Within r2SCAN meta-GGA, ZnCuGd2As2O2 (#115) is found to have a number of electrons in occupied 3d states per Zn atom of 10, a centre of gravity of the occupied Zn 3d states with respect to the Fermi energy of -7.24 eV, a number of electrons in occupied 4s states per As atom of 1.7, a centre of gravity of the occupied As 4s states with respect to the Fermi energy of -10.79 eV, a number of electrons in occupied 4p states per As atom of 4.2 and a centre of gravity of the occupied As 4p states with respect to the Fermi energy of -2.61 eV.

Ir3Ni3Ti2 (#47) was studied in r2SCAN meta-GGA, where its number of electrons in occupied 3d states per Ti atom equals 2.9, its centre of gravity of the occupied Ti 3d states with respect to the Fermi energy equals -2.84 eV, its number of electrons in occupied 3d states per Ni atom equals 8.8, its centre of gravity of the occupied Ni 3d states with respect to the Fermi energy equals -2.14 eV, its number of electrons in occupied 5d states per Ir atom equals 8.0 and its centre of gravity of the occupied Ir 5d states with respect to the Fermi energy equals -3.38 eV.

AuPd3Ca2Si4 (#115) was studied in r2SCAN meta-GGA, where its number of electrons in occupied 4d states per Pd atom equals 9.3, its centre of gravity of the occupied Pd 4d states with respect to the Fermi energy equals -3.81 eV, its number of electrons in occupied 5d states per Au atom equals 9.6, its centre of gravity of the occupied Au 5d states with respect to the Fermi energy equals -5.72 eV, its number of electrons in occupied 3p states per Si atom equals 3.2 and its centre of gravity of the occupied Si 3p states with respect to the Fermi energy equals -3.52 eV.

Within r²SCAN+rVV10, VPdRb2S4 (#70) is found to have a number of electrons in occupied 3p states per S atom of 4.7 and a centre of gravity of the occupied S 3p states with respect to the Fermi energy of -3.01 eV.

C9H16BF4FeN5O3 (#9) was studied in r²SCAN+rVV10, where its number of electrons in occupied 2p states per F atom equals 5.6 and its F 2p-band center vs. VBM (occupied states) equals -3.98 eV.

Within r2SCAN meta-GGA, Rh3Ni3Fe2 (#47) is found to have a number of electrons in occupied 3d states per Fe atom of 6.5, a centre of gravity of the occupied Fe 3d states with respect to the Fermi energy of -3.44 eV, a number of electrons in occupied 3d states per Ni atom of 8.8, a centre of gravity of the occupied Ni 3d states with respect to the Fermi energy of -2.05 eV, a number of electrons in occupied 4d states per Rh atom of 8.4 and a centre of gravity of the occupied Rh 4d states with respect to the Fermi energy of -2.82 eV.

Within r2SCAN meta-GGA, BaAlH5 (Pna21) is found to have a number of electrons in occupied 5p states per Ba atom of 6.0, a Ba 5p-band center vs. VBM (occupied states) of -12.35 eV, a number of electrons in occupied 3p states per Al atom of 2.1, an Al 3p-band center vs. VBM (occupied states) of -3.40 eV, a number of electrons in occupied 1s states per H atom of 1.3 and a H 1s-band center vs. VBM (occupied states) of -2.74 eV.

Within r2SCAN meta-GGA, ZnPtFeTi (#216) is found to have a number of electrons in occupied 3d states per Ti atom of 3.0, a centre of gravity of the occupied Ti 3d states with respect to the Fermi energy of -2.21 eV, a number of electrons in occupied 3d states per Fe atom of 6.8, a centre of gravity of the occupied Fe 3d states with respect to the Fermi energy of -2.17 eV, a number of electrons in occupied 5d states per Pt atom of 9.0 and a centre of gravity of the occupied Pt 5d states with respect to the Fermi energy of -4.13 eV.

TlSe-type GaInSe2 (#140) was studied in r²SCAN+rVV10, where its number of electrons in occupied 5s states per In atom equals 1.7, its centre of gravity of the occupied In 5s states with respect to the Fermi energy equals -3.56 eV, its number of electrons in occupied 5p states per In atom equals 1.1, its number of electrons in occupied 4s states per Ga atom equals 1.0, its centre of gravity of the occupied Ga 4s states with respect to the Fermi energy equals -7.57 eV and its number of electrons in occupied 4p states per Ga atom equals 1.7.

Within r2SCAN meta-GGA, Sc12Ni6Si (Im-3) is found to have a number of electrons in occupied 3d states per Sc atom of 1.9, a centre of gravity of the occupied Sc 3d states with respect to the Fermi energy of -1.50 eV, a number of electrons in occupied 3d states per Ni atom of 8.9, a centre of gravity of the occupied Ni 3d states with respect to the Fermi energy of -2.21 eV, a number of electrons in occupied 3p states per Si atom of 3.6 and a centre of gravity of the occupied Si 3p states with respect to the Fermi energy of -2.42 eV.

Within r2SCAN meta-GGA, Ti3Pd2Pt (P4/mmm) is found to have a number of electrons in occupied 3d states per Ti atom of 2.8, a centre of gravity of the occupied Ti 3d states with respect to the Fermi energy of -1.91 eV, a number of electrons in occupied 4d states per Pd atom of 9.2, a centre of gravity of the occupied Pd 4d states with respect to the Fermi energy of -3.81 eV, a number of electrons in occupied 5d states per Pt atom of 8.9 and a centre of gravity of the occupied Pt 5d states with respect to the Fermi energy of -4.26 eV.

Within r2SCAN meta-GGA, Au5KCs4 (#123) is found to have a number of electrons in occupied 5p states per Cs atom of 6.0, a Cs 5p-band center vs. VBM (occupied states) of -9.12 eV, a number of electrons in occupied 3p states per K atom of 6.0, a K 3p-band center vs. VBM (occupied states) of -14.21 eV, a number of electrons in occupied 5d states per Au atom of 9.9 and an Au 5d-band center vs. VBM (occupied states) of -2.70 eV.

Within r2SCAN meta-GGA, Ca2Rh5B2Bi (#127) is found to have a number of electrons in occupied 4d states per Rh atom of 8.4, a centre of gravity of the occupied Rh 4d states with respect to the Fermi energy of -2.60 eV, a number of electrons in occupied 2p states per B atom of 2.4, a centre of gravity of the occupied B 2p states with respect to the Fermi energy of -3.96 eV, a number of electrons in occupied 6s states per Bi atom of 1.7 and a centre of gravity of the occupied Bi 6s states with respect to the Fermi energy of -11.79 eV.

Within r2SCAN meta-GGA, Cs2AgPdO4 (Amm2) is found to have a number of electrons in occupied 2p states per O atom of 5.0 and an O 2p-band center vs. VBM (occupied states) of -2.74 eV.

Within r2SCAN meta-GGA, Al3ZrSc5 (#193) is found to have a number of electrons in occupied 3d states per Sc atom of 1.8, a centre of gravity of the occupied Sc 3d states with respect to the Fermi energy of -1.33 eV, a number of electrons in occupied 4d states per Zr atom of 3.1, a centre of gravity of the occupied Zr 4d states with respect to the Fermi energy of -1.34 eV, a number of electrons in occupied 3p states per Al atom of 2.7 and a centre of gravity of the occupied Al 3p states with respect to the Fermi energy of -1.86 eV.

Al3Pd2NiSc3 (#189) was studied in r2SCAN meta-GGA, where its number of electrons in occupied 3p states per Al atom equals 2.5 and its centre of gravity of the occupied Al 3p states with respect to the Fermi energy equals -2.86 eV.

Al2CuBa (#166) was studied in r2SCAN meta-GGA, where its number of electrons in occupied 5p states per Ba atom equals 6.0, its centre of gravity of the occupied Ba 5p states with respect to the Fermi energy equals -13.96 eV, its number of electrons in occupied 3d states per Cu atom equals 9.7, its centre of gravity of the occupied Cu 3d states with respect to the Fermi energy equals -3.58 eV, its number of electrons in occupied 3p states per Al atom equals 2.7 and its centre of gravity of the occupied Al 3p states with respect to the Fermi energy equals -2.66 eV.

Within r²SCAN+rVV10, C15H20BrNO3 (P21) is found to have a number of electrons in occupied 2p states per C atom of 2.8, a C 2p-band center vs. VBM (occupied states) of -4.63 eV, a number of electrons in occupied 1s states per H atom of 0.7, a H 1s-band center vs. VBM (occupied states) of -5.01 eV, a number of electrons in occupied 2p states per O atom of 4.5 and an O 2p-band center vs. VBM (occupied states) of -3.72 eV.

Tl3IClF (#11) was studied in r²SCAN+rVV10, where its number of electrons in occupied 3p states per Cl atom equals 5.4, its Cl 3p-band center vs. VBM (occupied states) equals -2.17 eV, its number of electrons in occupied 2p states per F atom equals 5.6 and its F 2p-band center vs. VBM (occupied states) equals -3.31 eV.

SnSc2YB (#123) was studied in r2SCAN meta-GGA, where its number of electrons in occupied 4d states per Y atom equals 2.1, its centre of gravity of the occupied Y 4d states with respect to the Fermi energy equals -2.07 eV, its number of electrons in occupied 3d states per Sc atom equals 1.7, its centre of gravity of the occupied Sc 3d states with respect to the Fermi energy equals -1.49 eV, its number of electrons in occupied 5s states per Sn atom equals 1.4 and its centre of gravity of the occupied Sn 5s states with respect to the Fermi energy equals -7.25 eV.

Np3CeCs2O12 (#166) was studied in r²SCAN+U, where its number of electrons in occupied 5p states per Cs atom equals 6.0, its Cs 5p-band center vs. VBM (occupied states) equals -6.62 eV, its number of electrons in occupied 5d states per Ce atom equals 1.3, its Ce 5d-band center vs. VBM (occupied states) equals -2.74 eV, its number of electrons in occupied 4f states per Ce atom equals 0.8 and its Ce 4f-band center vs. VBM (occupied states) equals -1.30 eV.

Within r2SCAN meta-GGA, Zr2PtN (Cmcm) is found to have a number of electrons in occupied 4d states per Zr atom of 2.7, a centre of gravity of the occupied Zr 4d states with respect to the Fermi energy of -2.89 eV, a number of electrons in occupied 5d states per Pt atom of 8.9, a centre of gravity of the occupied Pt 5d states with respect to the Fermi energy of -3.45 eV, a number of electrons in occupied 2p states per N atom of 4.1 and a centre of gravity of the occupied N 2p states with respect to the Fermi energy of -4.92 eV.

La6Ge2Bi (#71) was studied in r2SCAN meta-GGA, where its number of electrons in occupied 4p states per Ge atom equals 2.8, its centre of gravity of the occupied Ge 4p states with respect to the Fermi energy equals -2.11 eV, its number of electrons in occupied 6s states per Bi atom equals 1.6, its centre of gravity of the occupied Bi 6s states with respect to the Fermi energy equals -10.97 eV, its number of electrons in occupied 6p states per Bi atom equals 3.6 and its centre of gravity of the occupied Bi 6p states with respect to the Fermi energy equals -2.60 eV.

C7H17Cl2F3N2O4Pt (P-1) was studied in r²SCAN+rVV10, where its number of electrons in occupied 2p states per C atom equals 2.6, its C 2p-band center vs. VBM (occupied states) equals -5.51 eV, its number of electrons in occupied 2p states per O atom equals 4.8, its O 2p-band center vs. VBM (occupied states) equals -3.99 eV, its number of electrons in occupied 3p states per Cl atom equals 5.5 and its Cl 3p-band center vs. VBM (occupied states) equals -1.85 eV.